First-principles data

Li solute atom in the [001]-tilt Σ5 (310) symmetric grain boundary of bcc Mo, Mo substitutional site, 2.1 Å off the boundary plane, 1 solute/0.78 nm² by r²SCAN (remark: this method missed its lab check) → segregation energy from a substitutional site in bulk Mo (negative if bound) -0.14 eV
interfacial Ga in the Mo(110)/N-TiN(111) coincidence interface (N-terminated TiN), substituting at the most open Mo lattice site, areal density one solute per 0.98 nm², 14:13 cell matching, rotation angle 0.8°, TiN in-plane strains of 0.2% and -2.7% by r²SCAN (remark: not checked against measurements; an idealized interface, with no sites tried inside the TiN) → segregation energy from a substitutional site in bulk Mo (negative if bound) -0.18 eV